Calculated properties

clean Ru(0001), reaction Hf(NMe2)4 → Hf(NMe2)3* + NMe2* (Hf(NMe2)4 = tetrakis(dimethylamido)hafnium) at a full inhibitor layer of butylamine (bound by BuNH2 → C4H10N* + ½ H2; 2.5 per nm²), 1.57 nm² periodic slab model by rev-vdW-DF2//r2SCAN+rVV10 (remark: not checked against measurements; from a constrained structure, not a true saddle; the inhibitors move aside, over an unknown barrier) => ΔETS (vs. separated reactants) 1.99 eV, activation barrier from the adsorbed state 2.82 eV, TS energy on the inhibited surface relative to that on the uninhibited surface, each at its best site 4.55 eV
hexagonal Zr4Al3 (P6/mmm, #191) by RPBE (remark: not checked against measurements) => ballistic-limit conductance per cross-sectional area, current crossing the (0001) plane 0.498 ×10¹⁵ S/m², ballistic-limit conductance per cross-sectional area, current crossing the (10-10) plane 0.341 ×10¹⁵ S/m², ballistic-limit conductance per cross-sectional area, current crossing the (11-20) plane 0.337 ×10¹⁵ S/m², ballistic-limit conductance per cross-sectional area, current crossing the (10-11) plane 0.477 ×10¹⁵ S/m², mean ballistic G/A, averaged over all planes 0.435 ×10¹⁵ S/m²
surface reaction CH3CH(a) → CH3(a) + CH(a) over Al-terminated TiAl(110) (γ phase) by harmonic transition-state theory on r2SCAN+rVV10//rev-vdW-DF2 (remark: the same calculation in rev-vdW-DF2 missed its lab check on barriers; the slab's lower magnetic state isn't used) => decadic logarithm of the forward rate coefficient in s⁻¹ at 200 °C -1.6, decadic logarithm of the forward rate coefficient in s⁻¹ at 300 °C 1.0, decadic logarithm of the forward rate coefficient in s⁻¹ at 400 °C 2.9, log10 kb (s⁻¹ per site, unit coverages) at 300 °C -1.2
V_O with added Cl near the a-Al2O3/a-InGaZnO4 interface, depth in a-InGaZnO4 = 1.5 Å, relative to interface 1 by DFT-r2SCAN (remark: one site in one model; the carrier is trapped on other atoms nearby; not checked against measurements) => binding energy of Cl relative to a free Cl atom (positive if bound), charge state +1 before and after binding 3.77 eV
SiCl4 adsorbed on single-layer WS2 without a substrate, undissociated, 0.72 molecules/nm² by r2SCAN+rVV10 => E_def,surf 0.00 eV, distortion energy of the adsorbate, E_dist,ads 0.00 eV, adsorbate-surface interaction energy E_int at the adsorbed geometry -0.38 eV, dispersion component of the adsorption energy from the nonlocal correlation functional -0.30 eV, ΔZPE_ads 0.01 eV, maximum adsorbate vibrational wavenumber (harmonic approximation) 614 cm^-1
Al(CH3CH(CH2)CH3)Cl2 adsorbed on Al/Ni-terminated NiAl(110) by RPBE//rev-vdW-DF2 (remark: the same calculation in rev-vdW-DF2 missed its lab check) => adsorption energy E_ads (negative = bound) -0.43 eV, ΔEf [Al(s), CH4(g), HCl(g), H2(g) reference] 0.63 eV
B adatom on Al/Co-terminated CoAl(110) by rev-vdW-DF2 (remark: this method missed its lab check) => formation energy ΔEf with respect to gaseous BH3 and H2 -1.01 eV
cubic copper (Fm-3m, #225), Cu self-interstitial, Cu-Cu dumbbell on the Cu site, approximately along ⟨100⟩ by RPBE (remark: not checked against measurements) => E_form 2.88 eV
alpha-Al2O3 (R-3c), N on O's site next to interstitial H, charge -1, spin 1/2, about C1 symmetry, nucleus: H with 2 Al at 1.93 to 1.96 Å and 6 O at 2.02 to 2.04 Å, part of the defect and with the most spin by DD-PBE0 on HSE06 geometries (remark: this charge is never the stable one) => isotropic component of the ¹H hyperfine tensor 1438 MHz, ¹H anisotropic hyperfine constant b (A∥ = a + 2b) 8.25 MHz, N↑ − N↓ in the atom's Voronoi cell 0.670 electrons
(CH3)3CN_ad on the Si termination of tetragonal MoSi2(112) already bearing N adatoms at an areal density of 7.3 nm⁻², periodic surface cell of 1.24 square nanometres by r2SCAN+rVV10//rev-vdW-DF2 (remark: the same calculation in rev-vdW-DF2 missed its lab check on clean surfaces; the surface itself rearranges; an adsorbed state may be short-lived; the layer has a lower arrangement that the search missed; may include a further rebuilding of the surface) => energy of formation from CH4(g), NH3(g) and H2(g) 2.60 eV, change in adsorption energy relative to the clean surface (positive = weaker binding) 0.54 eV
180° domain wall on the (10-10) plane in wurtzite Al0.083In0.917N, zigzag IDB*, single disorder realization, 216 sites by r2SCAN+rVV10 => mean bond length dav of In away from the domain wall 2.156 Å, mean bond length dav of Al away from the domain wall 1.926 Å, mean bond length of In at the wall 2.151 Å, mean bond length of Al at the wall 1.919 Å
Mo(110) with an adatom, reaction Mo* + 3 HCOOH(g) → Mo(HCOO)3(g) + 1.5 H2(g) at the added Mo atom (originally bonded to 4 Mo), in-plane supercell area: 1.75 nm2 by RPBE//r2SCAN+rVV10 (remark: not checked against measurements) => overall reaction energy per atom removed 0.23 eV
monoclinic gallium oxide (C2/m, #12), beta gallium oxide structure type, a axis longest, b axis shortest, beta = 104 deg by DFT-r2SCAN => Bader charge of O (on the site beside 3 Ga) -1.30 e, Bader charge of Ga (on the site beside 4 O) 1.91 e, Bader charge of Ga (on the site beside 6 O) 2.00 e, Bader charge of O (on the site beside 4 Ga) -1.31 e
aqueous conversion of [La(C3H2O4)(H2O)8]⁺ (capped square antiprismatic, singlet, ligand bound by 1 carboxyl O) to [La(C3H2O4)(H2O)6]⁺ (square antiprismatic, singlet, ligand bound by 2 carboxyl O), balanced by liquid water; ligand, in any protonation state: malonate by PBE0-D3(BJ)/SMD//B3LYP-D4 with no outer waters (remark: not checked against measurements) => standard Gibbs free energy change at 25 °C -10.6 kJ/mol
N penetration into Al-terminated θ-CuAl2(001), starting at the energetically preferred surface site and ending at the preferred site in the first 2.15 Å below the surface, 1.4 N atoms/nm² by r2SCAN+rVV10 on rescaled rev-vdW-DF2 geometries (remark: not checked against measurements) => ZPE-uncorrected overall barrier 1.72 eV
orthorhombic potassium graphite (Fddd, #70), r2SCAN-relaxed structure, a < b < c by PBEsol + Boltzmann transport with a constant mean free path (remark: the same calculation in r2SCAN missed its lab check; a component's sign depends on the scattering that is assumed; so anisotropic that a polycrystal's value can lie far from the mean) => ordinary Hall coefficient for B ∥ a and ωcτ ≪ 1 at 295 K (RH < 0 for electrons) -13.5 ×10⁻¹⁰ m³/C, ordinary low-field Hall coefficient RH for B ∥ b at 295 K (negative for electrons) -4.03 ×10⁻¹⁰ m³/C, normal Hall coefficient at 295 K in a weak magnetic field parallel to c (negative for n-type conduction) 0.273 ×10⁻¹⁰ m³/C, directional mean of the ordinary Hall coefficient for ωcτ ≪ 1 at 295 K (RH < 0 for electrons) -5.75 ×10⁻¹⁰ m³/C
reaction Rh(cod)(Cp)* → Rh(cyclo[CH2CH2CHCHCH2CHCHCH])(Cp)* + H* on Rh(111) precovered with 1.3 (Cp) per nm², 1.57 nm² cell, cod: 1,5-cyclooctadiene by harmonic transition-state theory on rev-vdW-DF2 (remark: this method missed its lab check on clean surfaces' barriers; any barrier to entering the layer is left out; may be too fast, as any rise to the separated fragments isn't counted) => log₁₀ of the reaction probability per gas-surface collision at 300 °C, without blocking by the layer -0.1
tetragonal PbTiO3(001) thin film (space group P4mm) with platinum (001) top and bottom electrodes shorted together, abrupt interfaces, fcc Pt metal strained to match a single-domain, PbO-terminated film of 17 cation planes, biaxial film strain -2% by r2SCAN+rVV10 (remark: this method missed its lab check; includes any change in the interface's bonding) => electron barrier change ΔΦn upon polarization switching (away from the electrode minus toward it) 0.66 eV, electron barrier change ΔΦn upon switching, scaled to the thick-film limit (polarization away from the electrode minus toward it) 0.69 eV, effective screening length λ 0.028 Å
(3-aminopropyl)triethoxysilane adsorbed on amorphous SiO2 with 2.1 OSiMe3 and 2.1 OH per nm², undissociated, 0.69 molecules/nm² by RPBE-D3//r2SCAN+rVV10 (remark: not checked against measurements; distant slab atoms move, so it may depend on the cell's size; one small patch, and a learned potential made the glass; the surface is metastable, as it has a lower form) => adsorption energy (negative if bound) -1.26 eV
gaseous SeH(SH), name: hydrido(sulfanyl)selenium by ωB97X-D3(BJ) => net atomic charge of selenium in the Hirshfeld scheme -0.02 e, Hirshfeld charge of the monatomic H ligand on the Se center 0.04 e, sum of Hirshfeld atomic charges over the SH fragment -0.03 e
amorphous InGaZnO4 of low density (5.24 g/cm³), Zn atom (neighbours O at 1.88, 1.90 and 1.91 Å; nearest metal Zn at 2.79 Å; 2.65 Å from the defect) at an O vacancy (charge +2; the missing O was bonded to 1 In, 1 Ga and 1 Zn; nearest metals In at 2.2 Å, Zn at 2.7 Å, Ga at 2.8 Å, Zn at 3.0 Å and Zn at 3.2 Å) by DFT-r2SCAN (remark: such values missed their lab check; a learned potential made the glass) => ⁶⁷Zn quadrupole coupling C_Q (eQV_zz/h) 48.8 MHz, asymmetry parameter of the nuclear quadrupole interaction 0.20
polar o-ZrO2 with 12.5% of the cations replaced by Nd and 3.12% of the O sites left vacant as compensation, mechanically free, single Zr28Nd4O62 SQS, monodomain, long axis as 1, polarization as 3, sign of P taken from the fluorite reference by r2SCAN+rVV10 (remark: not checked against measurements; the polar phase is strongly distorted) => elastic tensor component C44 67 GPa, elastic tensor component C55 60 GPa, elastic tensor component C66 77 GPa
anatase cell of 8 TiO2 units in which lanthanum replaces 1 of the titanium atoms and chlorine replaces 1 of the oxygen atoms, lowest in energy of the configurations sampled, Cm structure relaxed to zero stress, undistorted anatase axes a ≤ b by DFT (LDA) (remark: the same calculation in r2SCAN+rVV10 missed its lab check; the anatase cell is partly reconstructed; its symmetry isn't settled) => soft-mode frequency along the a axis 15 cm^-1, ω_soft (E ∥ b) 243 cm^-1, soft phonon frequency for polarization along c 396 cm^-1, a-axis soft-mode contribution normalized to the a-axis ionic dielectric constant 0.16, relative contribution of the soft mode to the lattice dielectric constant along b 0.14, proportion of the ionic dielectric response along c arising from the soft phonon 0.15
HF-induced splitting of SiF3-OSi(OH)3 (SiO2 model cluster) at its Si–O bond under aqueous conditions, 3 additional explicit H₂O, etchant at 1 mol L⁻¹, associative reaction path by r2SCAN-D4/SMD//B3LYP-D4 (remark: this method missed its lab check; the change with temperature is unreliable) => log10 of the per-bond transition state theory rate in s⁻¹ at 80 °C in 1 M etchant 8.5